crystal; space group; system; functional; remark; result
tetragonal IrNi₄; I4/m; -; PBEsol; -; "DOS near E_F (about ±0.2 eV) 1.725 states/eV per atom; spin polarization near the Fermi level 0.16 %; isotropic shear modulus μ (Hill approximation) 112.2 GPa; VRH-averaged elastic modulus E 293.1 GPa; C11 371.6 GPa; C12 185.3 GPa"
CaMgAuAl; Cmc21; -; r2SCAN+SOC; -; DOS near E_F (about ±0.2 eV) 0.404 states/eV per atom
rhombohedral HfGeS₂; R3̄m; lattice fixed to that of HfSnS₂; r2SCAN; -; "DOS near E_F (about ±0.2 eV) 0.452 states/eV per atom; mean magnitude of the group velocity on the Fermi surface 6.393 10⁵ m/s; orientationally averaged unscreened plasma frequency 4.800 eV; bare in-plane plasma frequency ω_p,ab 5.357 eV; Drude plasma frequency for light polarized along c 3.424 eV; direction-averaged ρλ 14.78 10⁻¹⁶ Ω m²"
RhTaO4; Cmmm; -; LDA; -; DOS near E_F (about ±0.2 eV) 0.230 states/eV per atom
rhombohedral antimony; R3̄m; -; LDA (VWN); -; DOS near E_F (about ±0.2 eV) 0.071 states/eV per atom
hexagonal CaAuBi; P6₃mc; lattice fixed to that of CaAuSb; r2SCAN; -; DOS near E_F (about ±0.2 eV) 0.207 states/eV per atom
monoclinic YCuZn; C2/m; -; vdW-DF2; -; DOS near E_F (about ±0.2 eV) 0.900 states/eV per atom
Ba2Au3Ge; Pmm2; -; BEEF-vdW; -; DOS near E_F (about ±0.2 eV) 0.470 states/eV per atom
tetragonal PbZn₄SeTe₄; I4/mmm; -; LDA; -; DOS near E_F (about ±0.2 eV) 0.427 states/eV per atom
tetragonal TiIrAl₅; P4/mmm; -; HSE06; doubtful: the k-mesh, or the interpolation on it, may be too coarse; DOS near E_F (about ±0.2 eV) 0.302 states/eV per atom
rhombohedral TaWMoAs₃; R3; -; r2SCAN; -; "DOS near E_F (about ±0.2 eV) 0.570 states/eV per atom; orientationally averaged unscreened plasma frequency 4.385 eV; bare in-plane plasma frequency ω_p,ab 3.773 eV; Drude plasma frequency for light polarized along c 5.404 eV; direction-averaged ρλ 12.25 10⁻¹⁶ Ω m²; in-plane ρλ product 14.94 10⁻¹⁶ Ω m²"
ZrTiSi2; Pmc21; -; LDA; -; DOS near E_F (about ±0.2 eV) 0.315 states/eV per atom
TiMoS4; R3m; on the lattice of ZrMoS4; LDA; -; DOS near E_F (about ±0.2 eV) 0.433 states/eV per atom
hexagonal tantalum tetraboride; P6₃/mmc; -; SCAN; -; DOS near E_F (about ±0.2 eV) 0.239 states/eV per atom
MgTaI4; R-3m; -; LDA; -; DOS near E_F (about ±0.2 eV) 0.394 states/eV per atom
Ga3PSb2; P3m1; -; mBEEF; -; DOS near E_F (about ±0.2 eV) 0.028 states/eV per atom